Computed values

Within rev-vdW-DF2//r2SCAN+rVV10, the reaction C5H15N2Si* + H* → CH4 + C4H12N2Si* at a full inhibitor layer of tris(dimethylamino)(methyl)silane (bound by SiMe(NMe2)3 + H* → SiC5H15N2* + C2H7N; 1.4 per nm²) on a-SiO₂ slab with 4.1 surface OH per nm² (in-plane cell area 1.45 nm²) (remark: r2SCAN+rVV10 missed its lab check on layers' densities and losses; one patch of a glass that a learned potential made; the saddle may be that of another motion; the slab has a lower form) is found to have a reaction barrier of 2.59 eV.

The etch step (*Si)3Si(NH2) + HF(g) → (*Si)2SiF(NH2) + *SiH (HF breaking the Si-Si back bond) on H-terminated Si(111) (one H per surface Si atom) (A_cell = 1.15 nm²) was studied in r2SCAN+rVV10 (remark: this method missed its lab check on barriers), where its activation energy from the adsorbed state equals 1.94 eV, its transition-state energy relative to the separated reactants equals 1.40 eV and its Ea (reverse) equals 1.82 eV.